First-principles data

compound; space group; case; method; remark; result
BN; No. 216; C_N-H_i associate, q = -1, S = 1/2, approximate Cs symmetry; HSE06; this charge is never the stable one; "net spin magnetization summed over all B sites 0.68 electrons; net spin magnetization summed over all C sites 0.01 electrons; net spin magnetization summed over all H sites 0.07 electrons; net spin magnetization summed over all N sites 0.23 electrons"
3C-SiC; F-43m; B on C's site next to P on Si's site, 3C polytype, charge +1, spin 1/2, about Cs symmetry; HSE06; probably depends on the cell's size; "net spin magnetization summed over all B sites 0.32 electrons; net spin magnetization summed over all C sites 0.49 electrons; net spin magnetization summed over all P sites 0.00 electrons; net spin magnetization summed over all Si sites 0.19 electrons"